lead hafnium zirconium oxide (Pb2HfZrO6) (P4/mmm)
functional: mBJ
remark: doubtful
m_e*: 0.35 m0

gallium aluminum arsenide (Ga3AlAs4) (Amm2), uniaxially strained by -4.5% along [001]
functional: r2SCAN
m_e*: 0.06 m0

Li2GeTeO6 (R3), ε_biax = -1% in the (11-20) plane
functional: GLLB-SC
m_e*: 0.56 m0

zinc-blende BP
functional: PBE+D3
m_e*: 0.31 m0
expt.: electron mass = 0.67 m_e (zincblende, 300 K)

CdIn2Se4 (P-42m), +1% biaxial strain in the (001) plane
functional: mBJ
m_e*: 0.21 m0
expt.: unstrained CdIn2Se4 (α, P-42m): electron mass = 0.15 m_e (300 K, thermoelectric power)

strontium hafnium zirconium oxide (Sr2HfZrO6) (I4/m)
functional: LDA
m_e*: 0.67 m0

CSi2O6 (C2)
functional: PBE+D3(BJ)
m_e*: 0.53 m0

calcium hafnium zirconium oxide (Ca2HfZrO6) (P4/mmm)
functional: r2SCAN
m_e*: 0.53 m0